Simulation summary

| formula | system | method | remark | formed H-Ge bond length in the final state (FS) [Å] |
|---|---|---|---|---|
| otherwise clean Ge(001)-2×1, strained by −3.0% in its plane | reaction SiH2* → SiH* + H* (decomposition of an adsorbed fragment; the group's H moves to a surface Ge atom that is two bonds from its site) bridging the two atoms of one dimer (Ge and Ge), 2.41 nm² cell | r2SCAN+rVV10 | the surface rearranged as it relaxed | 1.54 |